At the DD-PBE0 on HSE06 geometries level, Fe on Ga's site next to Zn on Ga's site in beta-Ga2O3 (space group C2/m) (charge +1, spin 3/2, on the Ga site with 4 O at a mean 1.84 Å and the Ga site with 6 O at a mean 2.00 Å, about C1 symmetry) (remark: the ground state is unsure) shows a net unpaired spin on all iron atoms combined of 2.80 electrons, a net unpaired spin on all gallium atoms combined of 0.03 electrons, a net unpaired spin on all oxygen atoms combined of 0.17 electrons and a net unpaired spin on all zinc atoms combined of 0.01 electrons.

At the DD-PBE0 on HSE06 geometries level, Fe on Ga's site next to O on N's site in wurtzite GaN (space group P63mc) (charge +1, spin 5/2, about Cs symmetry) shows a net unpaired spin on all iron atoms combined of 4.08 electrons, a net unpaired spin on all gallium atoms combined of 0.11 electrons, a net unpaired spin on all nitrogen atoms combined of 0.70 electrons and a net unpaired spin on all oxygen atoms combined of 0.11 electrons.

According to DD-PBE0 on HSE06 geometries, the $\mathrm{Fe_{i}}$ defect in Ge-I (experimental lattice constants, +1 charge state, S = 3/2, approximate C_3v symmetry) has a net unpaired spin on all iron atoms combined of 2.67 electrons and a net unpaired spin on all germanium atoms combined of 0.33 electrons.